Computed values

At the DFT (r2SCAN) level, yttrium diselenide (YSe2) in P21/c shows a compression modulus of 75 GPa. According to r2SCAN+D4, Ag2Ga3Cl13 in Cm has a net magnetization of 0.00 Bohr magnetons per atom. At the DFT (r2SCAN) level, Cd2GeSi3As4 in P1 shows a calculated density of 4.83 g/cc, an energy above the convex hull of competing phases of 50 meV atom⁻¹ and a cohesive energy E_c of 3.26 eV atom⁻¹. According to r2SCAN+rVV10, Cr(BF4)F in P2/c has an E_form of -2.93 eV atom⁻¹. According to hybrid DFT (HSE06), KTlS2 in I4/mcm has an E_form of -0.69 eV atom⁻¹. At the DFT (r2SCAN) level, EuAu in Pnma shows an E_form of -0.87 eV atom⁻¹. According to r2SCAN+U, Ni3IrO6 in R-3 has a largest atomic magnetic moment of 1.61 Bohr magnetons, a μ_0M_s of 0.34 T and an energy gain of the FM state over the most stable alternative spin configuration of -37 meV per magnetic atom. According to r2SCAN+rVV10, TlYTe2 in R-3m has a volume per atom of 34.1 Å³ per atom. At the r2SCAN+rVV10 level, Ag2PdF4 in P4/mmm shows a calculated density of 6.42 g/cc and a cohesive energy E_c of 3.29 eV atom⁻¹. According to DFT (r2SCAN), manganese(III) oxide (Mn2O3) in Im-3 has a calculated density of 5.31 g/cc, a cohesive energy E_c of 5.01 eV atom⁻¹ and an electronic density of states at the Fermi level N(E_F) of 0.128 per eV per atom. In the lab, Mn2O3 (Ia-3) shows a cohesive energy of 2267.9 kJ/mol (298.15 K, atomisation enthalpy at 298 K). In the lab, Mn2O3 (bixbyite, Tl2O3 type, Ia-3) shows a density of 5.032 g/cm³ (298 K, X-ray density). According to optB86b-vdW, Cd(NH2)I in Pmma has a calculated density of 4.58 g/cc and an energy above the convex hull of competing phases of -13 meV atom⁻¹. At the DFT (r2SCAN) level, Ru3Ga2Ge3 in P-4n2 shows a volume per atom of 14.8 Å³ per atom.